Computed values

According to PBEsol, neutral silicon on the sulfur site (Si<sub>S</sub>) in ZrSiS [Cmme] (under +1.6% of biaxial strain in the (110) plane, 24-atom cell, from the pure elements) has a defect formation energy of 2.90 eV.

According to LDA, neutral bismuth on the antimony site (Bi<sub>Sb</sub>) in a sheet of BiSbTe<sub>3</sub> (20-atom cell, from the pure elements) (remark: doubtful: it includes the strain energy of another functional's geometry) has a defect formation energy of -0.26 eV.

According to PET-OMat-S+D3(BJ) (machine-learned potential), neutral indium on the aluminum site (In<sub>Al</sub>) (site 2 of 3) in ordered In<sub>0.4</sub>Al<sub>0.6</sub>As [Cm] (30-atom cell, from the pure elements) has a defect formation energy of 0.42 eV.

According to SevenNet-l3i5 (machine-learned potential), a neutral vacant sodium site (Va<sub>Na</sub>) in antifluorite Na<sub>2</sub>S (48-atom cell, S-rich) has a defect formation energy of 0.11 eV.

At the PBE level, a neutral carbon interstitial defect (C<sub>i</sub>) in ordered Sn<sub>0.5</sub>Ge<sub>0.5</sub> [Fmmm] (under +3% of biaxial strain in the (001) plane, 36-atom cell, Sn-rich) shows a defect formation energy of 2.11 eV.

According to MACE-MPA-0 (machine-learned potential), a neutral Cl vacancy in K2PdCl4 [P4/mmm] (28-atom cell, from the pure elements) has a defect formation energy of 2.24 eV.

At the SevenNet-0 (machine-learned potential) level, a neutral In vacancy (site 1 of 5) in In5AlN6 [P3m1] (36-atom cell, from the pure elements) shows a defect formation energy of 6.24 eV.

At the PBEsol level, a neutral vacant oxygen site (Va<sub>O</sub>) (site 1 of 4) in ordered Sn<sub>0.5</sub>Ge<sub>0.25</sub>Si<sub>0.25</sub>O<sub>2</sub> [Cmm2] (24-atom cell, from the pure elements) shows a defect formation energy of 4.05 eV.

According to PBEsol, a neutral vacant antimony site (Va<sub>Sb</sub>) in BaMn<sub>2</sub>Sb<sub>2</sub> (barium manganese antimonide) [I4/mmm] (25-atom cell, from the pure elements) has a defect formation energy of 2.70 eV.

At the PBEsol level, neutral tellurium on the lead site (Te<sub>Pb</sub>) (next to 2 Se and 4 Te) in ordered PbSn<sub>2</sub>Se<sub>1.5</sub>Te<sub>1.5</sub> [P2/m] (24-atom cell, from the pure elements) shows a defect formation energy of 1.42 eV.

According to r2SCAN, a neutral Zn vacancy in Zn4TeSe3 [P-43m] (32-atom cell, from the pure elements) has a defect formation energy of 3.17 eV.

At the MACE-MPA-0 (machine-learned potential) level, a neutral vacant oxygen site (Va<sub>O</sub>) (2-fold site) in BaPbNb<sub>2</sub>O<sub>6</sub> (barium lead niobium oxide) [P4/mmm] (40-atom cell, from the pure elements) shows a defect formation energy of 3.87 eV.

According to PET-MAD-S 1.6 (machine-learned potential), a neutral Li vacancy (site 1 of 2) in 9R Li [R-3m] (48-atom cell, from the pure elements) has a defect formation energy of 0.58 eV.

According to PBEsol+D3(BJ), neutral magnesium on the zinc site (Mg<sub>Zn</sub>) in ordered Mg<sub>0.5</sub>Zn<sub>0.5</sub>O [P-4m2] (32-atom cell, from the pure elements) (remark: doubtful: it includes the strain energy of another functional's geometry) has a defect formation energy of -2.46 eV.

At the PBE level, a neutral Zn-on-Ga antisite in InGaZnO4 [R3m] (28-atom cell, from the pure elements) shows a defect formation energy of 2.50 eV.

According to SevenNet-0+D3(BJ) (machine-learned potential), a neutral vacant indium site (Va<sub>In</sub>) (next to 1 In and 3 S) in ordered InSe<sub>0.5</sub>S<sub>0.5</sub> [P-6m2] (32-atom cell, from the pure elements) has a defect formation energy of 2.61 eV.